Formula & Symmetry & Theory & Result \\
\hline
GaI3InLi & P21/m, No. 11 & r2SCAN+rVV10 & V_zz at the Li nucleus -0.017 ×10²¹ V/m²; EFG asymmetry (Li) 0.90; Li quadrupolar coupling constant C_Q (absolute value) 0.016 MHz; highest nuclear quadrupole resonance frequency of lithium 0.009 MHz; V_zz at the In nucleus 3.27 ×10²¹ V/m²; EFG asymmetry (In) 0.11 \\
As2Ba4S & I-42d, No. 122 & r2SCAN+rVV10 & average volume per atom 33.8 Å³ per atom \\
Al3CrGe2Hf3 & P-62m, No. 189 & r2SCAN meta-GGA & Bader partial charge averaged over Hf sites 1.31 e; Bader partial charge averaged over Cr sites -1.94 e; Bader partial charge averaged over Al sites 0.90 e; Bader partial charge averaged over Ge sites -2.34 e \\
Al4GaRh & I41/amd, No. 141 & r2SCAN meta-GGA & σ_abs/V for a small spherical nanoparticle in water at λ = 400–700 nm 15 μm²/μm³; σ_abs/V for a small spherical nanoparticle in water at λ = 700–1350 nm 6.6 μm²/μm³ \\
AcCdCr2O8 & I-4m2, No. 119 & r2SCAN+U & ΔE_hull 70 meV atom⁻¹; ρ_calc 5.27 g/cm³; heat of formation with spin-orbit effects included -2.160 eV/atom \\
AgSe4Tl2U & P2/m, No. 10 & r2SCAN+rVV10 & ΔE_hull 45 meV atom⁻¹; E_coh per atom 3.87 eV/atom; ρ_calc 8.24 g/cm³; heat of formation with spin-orbit effects included -0.758 eV/atom \\
RbTlCdF4 & I4mm & r2SCAN meta-GGA & average volume per atom 19.1 Å³ per atom \\
AgAsLa2 & Cmcm, No. 63 & r2SCAN+rVV10 & La 5d partial density of states at the Fermi level per eV per La atom 0.74; La 4f partial density of states at the Fermi level per eV per La atom 0.059; Ag 4d partial density of states at the Fermi level per eV per Ag atom 0.025; As 4s partial density of states at the Fermi level per eV per As atom 0.009; As 4p partial density of states at the Fermi level per eV per As atom 0.074 \\
LaSrZn2 & P4/mmm, No. 123 & r2SCAN meta-GGA & net magnetization 0.07 μ_B/atom \\
AlAu5Mg4 & P4/mmm, No. 123 & r2SCAN meta-GGA & interband ε_2 at 0.5 eV 58; interband ε_2 at 0.75 eV 25; interband ε_2 at 1 eV 24; interband ε_2 at 1.25 eV 31; interband ε_2 at 1.5 eV 39; interband ε_2 at 2 eV 14 \\
triniobium octachloride & P-3m1, No. 164 & r2SCAN+rVV10 & electron band mass 6.80 mₑ \\
BaAgAuSnSe4 & C2 & r2SCAN+rVV10 & Pugh ratio (K/G) 2.73; P-wave velocity V_P 2.81 km/s; shear wave velocity 1.39 km/s; v_m 1.56 km/s; characteristic Debye temperature Θ 153 K; lower limit of lattice thermal conductivity 0.33 W/m-K \\